Calculations on the reaction O-H* + Hf(NMe2)4 → O-Hf(NMe2)3* + HNMe2 (Hf(NMe2)4 = tetrakis(dimethylamido)hafnium) at a full inhibitor layer of 1,3-dimethylimidazol-2-ylidene (bound by IMe + H* → C5H9N2*; 0.7 per nm²) on non-crystalline SiO2 with 4.1 surface OH groups per square nanometer (1.45 nm² cell) with rev-vdW-DF2//r²SCAN+rVV10 (remark: not checked against measurements; from a constrained structure, not a true saddle; one patch of a glass that a learned potential made; the slab has a lower form) yield an energy of the transition state with respect to the separated reactants of -0.56 eV and an activation barrier from the adsorbed state of 0.58 eV.